4H-SiC (P6$_3$mc, No. 186), Ta incorporated on the Si sublattice, 4H polytype, charge -1, spin 1, on the quasi-cubic site of Si, about C3v symmetry, nucleus: Si with 4 C at 1.88 to 1.90 Å, 4.54 Å from the atom with the most spin, mean of 3 alike by hybrid DFT (HSE06) (remark: the isotropic part lacks core polarization) → principal ²⁹Si hyperfine value (smallest in size) -3.31 MHz, principal ²⁹Si hyperfine value (middle in size) -3.36 MHz, principal ²⁹Si hyperfine value (largest in size) -3.64 MHz
Si, Ag substitutional, charge +1, spin 1, about Cs symmetry, nucleus: Si with 4 Si at 2.35 to 2.38 Å, 6.75 Å from the atom with the most spin, mean of 2 alike by hybrid DFT (HSE06) (remark: the ground state is unsure; the isotropic part lacks core polarization) → principal ²⁹Si hyperfine value (smallest in size) -4.67 MHz, principal ²⁹Si hyperfine value (middle in size) -4.91 MHz, principal ²⁹Si hyperfine value (largest in size) -9.58 MHz